DFT results

compound  symmetry  case  theory  remark  d$_{min}$(B–Al), q = +3 [Å]
Al8 As7 Sb1  F$\bar{4}$3m, cubic  $\mathrm{B_{i}}$ defect, alloy with ordered site occupancies  r²SCAN  this charge state isn't settled  2.15